Calculated properties

* HBr adsorbed on NH₂/NH₃-terminated AlN(0001), 3 NH₂ and 1 NH₃ per 4 top Al atoms, non-dissociative adsorption, θ = 1.00 nm⁻²: r2SCAN+rVV10 (remark: the slab has an unscreened polarization field; at best metastable, as a reacted form is lower in r2SCAN+rVV10) deformation energy of the surface 0.00 eV, E(adsorbate in adsorbed geometry) − E(relaxed free adsorbate) 0.00 eV, interaction energy (E_int) of the distorted fragments, adsorbate and surface -0.22 eV, E_ads,nl (nonlocal dispersion part of the adsorption energy) -0.11 eV, change in zero-point energy upon adsorption 0.03 eV, harmonic wavenumber of the highest-frequency adsorbate mode 2570 cm-1
* short-circuited Ir(001)/BaTiO₃(001)/Ir(001) capacitor with a tetragonal P4mm film, 17 cation planes thick, ending in TiO2, fcc Ir strained to fit the film, abrupt single-domain model: LDA on r2SCAN+rVV10 geometries (remark: not checked against measurements; carriers spilled into the film in r2SCAN+rVV10, so barriers and fields reflect a pinned band edge, not the interface) out-of-plane E-field in the film (negative if depolarizing) -1.8 MV/cm
* dissociative electron attachment to gas-phase B(SiCl₃)Cl₂ producing BCl₂⁻ and SiCl₃: ωB97M-V//ωB97X-D3(BJ) (remark: not checked against measurements) Eth (thermochemical, 0 K) 2.39 eV
* S segregant at the N-terminated Rh(111)/TiN(111) coincidence interface, substituting for Rh 0.9 Å from the interface plane, one solute atom per 1.00 nm², matched at 16:13 surface cells, rotated by 13.9°, TiN strained by -0.4% and -0.4%: r²SCAN (remark: not checked against measurements; an idealized interface, with no sites tried inside the TiN) E_seg relative to a substitutional site in bulk Rh (negative if bound) -0.47 eV
* Ir(111) with one fcc-bound O atom per four top-layer Ir atoms (2×2 periodicity), C atom (bonded to H, 2 C and Ru; one of 9 alike) of intact adsorbed RuCp2, θ = 0.98 nm⁻²: RPBE ΔSCF on r2SCAN+rVV10 geometries (remark: its lab check passed, but had no case like this; partly dissociated, with a bond stretched by over 18%; the hole is probably overscreened in this small cell) binding energy Eb of the carbon 1s level with respect to the Fermi energy after calibration to one experimental line 285.21 eV
* the gas-phase reaction Si(nBu)(OMe)3 → SiH(OMe)3 + C4H8, C4H8: 1-butene: PBE0-D3(BJ) (remark: not checked against measurements) enthalpy of activation, ΔH‡, at T = 298 K for one step 311.2 kJ/mol, activation entropy ΔS‡ at T = 298 K and p = 1 bar for a single step -27 J/(mol K)
* HfMoGe [Pnma], r2SCAN structure, axes b < a < c: LAK mean Fermi velocity vF 4.53 ×10⁵ m/s
* amorphous gallium-zinc oxide (1:2 Ga:Zn), O atom (bonded to 4 Zn; 3.46 Å from the defect) at an O vacancy holding two H (charge +2; as one H on metal and a hydroxyl; the missing O was bonded to 1 Ga and 3 Zn; nearest metals Ga at 1.9 Å, Zn at 1.9 Å, Zn at 2.1 Å, Zn at 2.8 Å and Zn at 3.3 Å): HSE06 on r2SCAN geometries (remark: such values missed their lab check; a learned potential made the glass) ¹⁷O NMR quadrupolar coupling parameter C_Q 4.85 MHz
* wurtzite ZnO [P63mc], Pt on Zn's site, charge +2, spin 1, about C3v symmetry, nucleus: Zn with 4 O at 1.94 to 2.02 Å, 3.36 Å from the atom with the most spin, mean of 6 alike: HSE (remark: the ground state is unsure) ⁶⁷Zn quadrupolar coupling constant CQ 17.3 MHz, quadrupole asymmetry parameter 0.13, spin density integrated over the atom's Voronoi cell 0.008 electrons, atomic s spin population ρs (PAW sphere) -0.001 electrons, l = 1 component of the spin population in the atom's PAW sphere 0.001 electrons, integrated d spin density inside the atomic PAW sphere 0.008 electrons
* H-covered Si(111), reaction Si3H8(g) + H* → SiH3* + Si2H6(g) (exchange with a surface group; the molecule's Si atom gives one of its own H atoms to the leaving group, and takes the surface's) at a surface Si atom, 1.15 nm² cell: rev-vdW-DF2//r2SCAN+rVV10 (remark: not checked against measurements) adsorption energy before reaction (negative if bound) -0.34 eV, energy of the separated products relative to the separated reactants -0.27 eV, energy of reaction from isolated reactants to adsorbed products, before any product desorbs -0.54 eV, energy required to desorb the gaseous product 0.26 eV
* a-InGaZnO₄ at a low density of 5.24 g/cm³, O atom (neighbours Ga at 1.83 Å (which has 3 O), Ga at 1.87 Å (4 O), Zn at 1.94 Å (4 O); 2.93 Å from the defect) at an O vacancy (charge +1; the missing O was bonded to 2 In and 1 Ga; nearest metals Ga at 1.8 Å, In at 2.3 Å, In at 2.4 Å, Ga at 3.2 Å and In at 3.4 Å): HSE06 on r2SCAN geometries (remark: a learned potential made the glass; this form is never the stable one in HSE06) s contribution to the local spin moment in the PAW sphere 0.007 electrons, p contribution to the atom's net spin in its projector augmented-wave (PAW) sphere 0.060 electrons
* CF₃COOH on OH-terminated 4H-SiC(0001), all top-layer Si dangling bonds capped by OH, non-dissociative adsorption, θ = 1.02 nm⁻²: r2SCAN+rVV10 (remark: an idealized termination) shortest O-H···O hydrogen bond length, from the adsorbate's H to the acceptor 1.58 Å, maximum change in O–H bond length upon adsorption 0.041 Å, maximum change in C–O bond length upon adsorption -0.026 Å, maximum change in C–F bond length upon adsorption 0.007 Å
* H-covered AlN(0001)-2×2 with N adatoms, neutral Ga atom on Al's site, computational cell spanning 1.00 nm^2: HSE06-D3(BJ)//r2SCAN+rVV10 (remark: r2SCAN+rVV10 missed its lab check) segregation energy from the fifth atomic layer to the top atomic layer (a covered site) (negative if favourable) -0.38 eV, segregation energy from the fifth atomic layer to the top atomic layer (a site that bears an adatom) (negative if favourable) -0.20 eV, segregation energy from the fifth atomic layer to the third atomic layer (negative if favourable) -0.23 eV
* reaction Ta(CH3O)5(g) + 2 SiH4(g) → TaSi2(s) + 5 CO(g) + 23/2 H2(g): CCSD(T) with measured sublimation enthalpies and rev-vdW-DF2's formation energy of the solid ΔH_rxn(298 K) 6.76 eV
* clean (110) facet of W, reaction [CH3S]* + HfCl4 → Cl* + [CH3S]HfCl3 at a full inhibitor layer of methanethiol (bound by MeSH → CH3S* + ½ H2; 8.1 per nm²), less one molecule per cell,, in-plane cell area 1.48 nm², pressure of the gas 10 Pa: transition-state theory on r2SCAN+rVV10 (remark: not checked against measurements; a lower path may exist; the reference layer relaxed to a lower form; with estimated vibrations) Arrhenius Ea of the reaction from the adsorbed state at 250 °C 1.16 eV, log10 A (s⁻¹), reaction from the adsorbed state, 250 °C 11.3, log10 of the rate constant from the adsorbed state in s⁻¹ at 250 °C 0.1, base-10 logarithm of the reactive sticking coefficient, 250 °C -13.3
* β-Si3N4(0001) with 6.0 NH2 and 6.0 NH per nm², reaction N-H* + SiH(NMe2)3 → N-SiH(NMe2)2* + HNMe2 (first ligand exchange), 1.50 nm² cell: RPBE//r2SCAN+rVV10 (remark: r2SCAN+rVV10 missed its lab check on barriers) activation energy from the adsorbed state 2.13 eV, saddle-point energy relative to the separated reactants 2.44 eV, reverse activation barrier measured from the adsorbed final state 2.08 eV, maximum uphill energy along the full pathway through desorption, from any state to any later one 2.44 eV